Computed values

Calculations on a substitutional niobium impurity at the zirconium site in Zr2WGe2 [P4/mbm] (1 in 12) with HSE06 yield a density of states N(E) averaged over approximately EF ± 0.4 eV of 0.284 states/eV per atom.
With PBEsol, we obtain for a neutral Ge vacancy (next to 3 Mo, 5 Si and 2 W) in WMo2Ge3Si3 [Cm] (27-atom cell) a density of states N(E) averaged over approximately EF ± 0.4 eV of 0.384 states/eV per atom.
With N12, we obtain for a neutral tellurium vacancy (site 1 of 5) in La4BiTe7 [P-4m2] (24-atom cell) a density of states N(E) averaged over approximately EF ± 0.4 eV of 0.371 states/eV per atom.
With vdW-DF3-opt1, we obtain for PdPtS4 [Fdd2] a density of states N(E) averaged over approximately EF ± 0.4 eV of 0.517 states/eV per atom.
With r2SCAN+SOC, we obtain for La substituting for Ba in BaGa3Al4 [P4/mmm] (1 in 4) a density of states N(E) averaged over approximately EF ± 0.4 eV of 0.261 states/eV per atom.
Calculations on a neutral In-on-Ba antisite in BaZnIn3 [I4mm] (25-atom cell) with r2SCAN yield a density of states N(E) averaged over approximately EF ± 0.4 eV of 0.373 states/eV per atom.
Calculations on quadruple perovskite YFe4Cu3O12 [Im-3] with PBEsol yield a density of states N(E) averaged over approximately EF ± 0.4 eV of 0.631 states/eV per atom, a spin polarization P close to the Fermi level of -34.33 % and a highest spin magnetic moment among all atomic sites of 1.231 Bohr magnetons.
Calculations on Ir4SeO7 [P1] (far pair) with r2SCAN+D3(BJ) yield a density of states N(E) averaged over approximately EF ± 0.4 eV of 0.505 states/eV per atom.
Calculations on CoPtSi [P4/nmm] with LDA yield a density of states N(E) averaged over approximately EF ± 0.4 eV of 0.846 states/eV per atom.
Calculations on Y5InAl2 [Fmmm] with HSE06 yield a density of states N(E) averaged over approximately EF ± 0.4 eV of 0.685 states/eV per atom.
Calculations on Sc3AgAl3Ge2 [P31m] with LDA yield a density of states N(E) averaged over approximately EF ± 0.4 eV of 0.507 states/eV per atom.
With HSE06, we obtain for the neutral hydrogen interstitial in TiV5Sb2 [P-4m2] (32-atom cell) a density of states N(E) averaged over approximately EF ± 0.4 eV of 0.538 states/eV per atom.
Calculations on a neutral copper vacancy in Ba4Mg2RhCu [P-6m2] (32-atom cell) with r2SCAN yield a density of states N(E) averaged over approximately EF ± 0.4 eV of 0.855 states/eV per atom.
Calculations on a neutral Ni-on-Pt antisite in PtNi3 [Cmmm] (32-atom cell) with PBEsol yield a density of states N(E) averaged over approximately EF ± 0.4 eV of 1.506 states/eV per atom, a spin polarization P close to the Fermi level of -55.98 %, a total magnetic moment per cell of 19.47 Bohr magnetons and a highest spin magnetic moment among all atomic sites of 0.739 Bohr magnetons.
Calculations on a neutral Zn vacancy (8-fold site) in Ca2Zn3Ga4Al [P-4m2] (30-atom cell) with HSEsol yield a density of states N(E) averaged over approximately EF ± 0.4 eV of 0.279 states/eV per atom.
Calculations on a neutral Al-on-Mn antisite in MnPdAl2 [P4/mmm] (32-atom cell) with PBEsol yield a density of states N(E) averaged over approximately EF ± 0.4 eV of 0.484 states/eV per atom, a spin polarization P close to the Fermi level of -27.92 %, a total magnetic moment per cell of 13.29 Bohr magnetons and a highest spin magnetic moment among all atomic sites of 2.018 Bohr magnetons.
Calculations on Ta3W3S6SbTe5 [P31m] (close pair) with r2SCAN+rVV10+SOC yield a density of states N(E) averaged over approximately EF ± 0.4 eV of 0.420 states/eV per atom.
Calculations on S substituting for N in δ′-Ti2N [I41/amd] (1 in 10) with r2SCAN yield a density of states N(E) averaged over approximately EF ± 0.4 eV of 0.486 states/eV per atom.
Calculations on LaZrN2 [R-3m] with HSE06 yield a density of states N(E) averaged over approximately EF ± 0.4 eV of 0.235 states/eV per atom.
Calculations on Y5IrZn4 [P4/mmm] with r2SCAN+SOC yield a density of states N(E) averaged over approximately EF ± 0.4 eV of 0.668 states/eV per atom.
Calculations on Cs2WOCl5 [I4mm] with SCAN+rVV10 (remark: doubtful: the average over energy may be far from the value at the Fermi level itself, and can even change the other way) yield a density of states N(E) averaged over approximately EF ± 0.4 eV of 0.292 states/eV per atom.
Calculations on In substituting for Ir (site 1 of 3) in La2Ir4NiGe3 [P-4m2] (1 in 12) with r2SCAN+SOC yield a density of states N(E) averaged over approximately EF ± 0.4 eV of 0.671 states/eV per atom.
With r2SCAN+D3(BJ), we obtain for P substituting for Se (site 2 of 2) in Zr3S3Se2Te [P3m1] (12.5% P) a density of states N(E) averaged over approximately EF ± 0.4 eV of 0.127 states/eV per atom.
With HISS, we obtain for MnFe6Ga6 [Immm] a density of states N(E) averaged over approximately EF ± 0.4 eV of 0.231 states/eV per atom, a spin polarization P close to the Fermi level of -36.42 % and a highest spin magnetic moment among all atomic sites of 4.250 Bohr magnetons.